| Formula | Symmetry | System | experiment | Functional | Remark | Result |
|---|---|---|---|---|---|---|
| IrAl2 | P-62m | - | - | LAK | - | energy of formation -0.87 eV per atom |
| Sn4Se3S3 | P2/m | - | - | r²SCAN+rVV10 | - | volume 24.6 Å³ per atom |
| MgZnO2 | Pmn21 | +0.8% biaxial strain in the (001) plane | - | DFT (r2SCAN) | - | lattice constant a 3.287 Å; lattice constant b 5.524 Å; lattice constant c 5.456 Å; density 4.079 g/cm³; mean distance to the nearest neighbour 1.950 Å; shortest distance from Mg to its first shell of neighbours 1.949 Å |
| 1T-hafnium diselenide | P-3m1 | - | a = 3.748 Å (CdI2 type), density 7.46 g/cm³ | r²SCAN+D3(BJ) | - | lattice constant a 3.751 Å; lattice constant c 6.209 Å; density 7.385 g/cm³; mean distance to the nearest neighbour 2.667 Å; mean distance from Se to its 3 nearest neighbours 2.667 Å |
| In3AlSe6 | R3 | in the unit cell of In3AlS6 | - | MACE-MPA-0 (machine-learned potential) | without LO-TO splitting | top optical phonon 340 cm⁻¹ |
| GeSc4STe6 | P-3m1 | - | - | DFT-LDA | doubtful: the gap is so narrow that the bands may be crossed or inverted | computed band gap 0.05 eV |
| Rb2LaScS4 | P2/m | - | - | DFT (PBEsol) | - | hole mass (harmonic mean over directions) 0.613 m_e; shear modulus (Hill average) 26.38 GPa; Young's modulus (Hill average) 66.32 GPa; Poisson's ratio (Hill average) 0.257; longitudinal speed of sound in a polycrystal 4.634 km/s |
| Mg2ZnO3 | Immm | at p = 8 GPa | - | DFT (PBEsol) | - | volume 9.1 Å³ per atom |